Crystal & Space group & Case & Functional & Remark & Result \\
\hline
La2Fe3(10-10) & P-3m1 & film thickness 10.5 Å & DFT (PBEsol) & - & electronic DOS in a window of about ±0.2 eV centered on the Fermi energy 0.987 states/eV per atom; spin polarisation in the vicinity of the Fermi level 13.91 %; maximum local spin moment 1.911 μ_B \\
HfSn3S4Se4 & Cm & - & TM & - & effective mass of electrons 0.45 mₑ \\
ordered CaSi0.5Ge0.5O3 & Fm-3m & - & hybrid DFT (HSE06) & - & bulk elastic modulus 224 GPa \\
AgCrTe2 & R-3m & - & DFT (PBEsol) & - & E_f 0.0 eV per atom \\
Fe5Si & Cmmm & - & DFT (PBEsol) & - & net magnetic moment μ 1.5 μB per atom \\
SrCaSb & I4/mmm & Sn substituting for Sb, 1 in 10 & MVS & - & total magnetization of the cell 1.002 μ_B; maximum local spin moment 0.017 μ_B \\
V2Ir3Al(110) & P4/mmm & film thickness 7.9 Å & hybrid DFT (HSE06) & - & electronic DOS in a window of about ±0.2 eV centered on the Fermi energy 0.653 states/eV per atom \\
Co3NiCu3 & Fmm2 & - & SevenNet-0 (machine-learned potential) & - & volume per atom 11 Å3/atom \\
Sc4IrBi2(101) & I4/mcm & film thickness 12.3 Å & r2SCAN+rVV10+SOC & - & electronic DOS in a window of about ±0.2 eV centered on the Fermi energy 0.577 states/eV per atom \\
Ba2AgCu & P21/m & - & hybrid DFT (HSE06) & - & calculated band gap Eg 0.0 eV \\
CoCu3In6 & P3m1 & (11-20) surface, 4.5 Å film & r2SCAN+rVV10 & doubtful & electronic DOS in a window of about ±0.2 eV centered on the Fermi energy 0.542 states/eV per atom \\
SrBi2O6 & P-31m & hafnium on the bismuth site, sublattice concentration 1/6 & AM05 & - & energy of substitution -5.7 eV \\
ordered Li2RhAl0.75Ga0.25 & P-43m & - & DFT (r2SCAN) & - & reflectance (589 nm) 68.74 %; real refractive index (589 nm) 1.704; k at 193 nm 1.145 \\
3R β-CuCNS & R3m & manganese on the copper site, sublattice concentration 1/8 & DFT (r2SCAN) & - & energy of substitution 0.6 eV \\
Sc2Au3In & P-3m1 & neutral antisite scandium on the indium sublattice, supercell size: 36 atoms, reference: pure elements & DFT (r2SCAN) & - & energy of formation -0.7 eV \\
B4PAsSb2 & R3m & - & PET-MAD-S 1.6 (machine-learned potential) & - & G_VRH 100.5 GPa; VRH Young's modulus 238.1 GPa; C11 267.2 GPa; C12 62.82 GPa; C13 41.03 GPa; C33 308.5 GPa \\
La2YNi & Pnma & neutral nickel monovacancy, supercell size: 32 atoms, reference: pure elements & PET-OMat-S (machine-learned potential) & - & energy of formation 1.1 eV \\
RbHgBr3 & C2/m & (001) surface, 10.2 Å film & hybrid DFT (HSE06) & - & electron affinity 3.4 eV \\
fergusonite LuNbO4 & C2/c & antimony on the niobium site, sublattice concentration 1/4 & hybrid DFT (HSE06) & doubtful: it includes the strain energy of another functional's geometry & energy of substitution 5.4 eV \\
ordered NaGaS0.5Se1.5 & C2 & neutral sodium monovacancy, supercell size: 48 atoms, reference: pure elements & DFT (r2SCAN) & doubtful: it includes the strain energy of another functional's geometry & energy of formation 3.4 eV \\
Sc4PdCu2Ga & R-3m & - & vdW-DF3-opt2 & - & electronic DOS in a window of about ±0.4 eV centered on the Fermi energy 0.754 states/eV per atom \\
K3ScCl6 & R-3 & neutral chlorine monovacancy, 30-atom supercell & DFT (PBEsol) & - & total magnetization of the cell 1 μ_B; maximum local spin moment 0.254 μ_B \\
Ta3Nb4 & I4/mmm & - & hybrid DFT (HSE06) & - & electronic DOS in a window of about ±0.4 eV centered on the Fermi energy 1.154 states/eV per atom \\
Nb3AlC & Cmcm & neutral carbon monovacancy, supercell size: 30 atoms, reference: pure elements & PET-OMAD-S (machine-learned potential) & - & energy of formation 2.7 eV \\
Pd3Cu7 & P-1 & zinc on the palladium site (next to 12 Cu), sublattice concentration 1/9 & r2SCAN+rVV10 & doubtful: it includes the strain energy of another functional's geometry & energy of substitution 0.0 eV \\
Mn2Ga2Se5 & P-3m1 & ultrathin sheet, 2L & hybrid DFT (HSE06) & not the ground state; doubtful & electron affinity 4.0 eV \\
Fe2Co2PtNi(10-10) & P-3m1 & film thickness 3.5 Å & DFT (PBEsol) & - & WF 4.3 eV \\
ordered In0.5Al0.5P0.5As0.5(010) & Cm & film thickness 6.1 Å & hybrid DFT (HSE06) & - & average nearest-neighbor distance 2.422 angstrom; height difference between the highest and lowest nuclei in the film 4.707 angstrom; minimum nearest-neighbour distance 2.317 angstrom \\
NaScBi2O6 & R3 & tellurium on the bismuth site (site 1 of 2), sublattice concentration 1/8 & hybrid DFT (HSE06) & doubtful: it includes the strain energy of another functional's geometry & energy of substitution -0.5 eV \\
Cr2Se2ClI & Pmm2 & - & hybrid DFT (HSE06) & - & calculated largest gap near EF 0.951 eV; calculated HOMO-LUMO gap 0.951 eV; maximum local spin moment 3.099 μ_B \\
MoBr3 & Pmmn & - & DFT (r2SCAN) & - & maximum local spin moment 2.047 μ_B \\
6H-BaRuO3 & P6_3/mmc & - & DFT (PBEsol) & - & electronic DOS in a window of about ±0.4 eV centered on the Fermi energy 0.647 states/eV per atom \\